DFT results

Q: What does r²SCAN+rVV10 give for a rocksalt SrO/BaO (001) superlattice (alternating layers 2 and 2 cation planes thick, mechanically free) (remark: not checked against measurements)?
A: The energy relative to 0.5 rock-salt SrO + 0.5 rock-salt BaO is 59.7 meV per formula unit.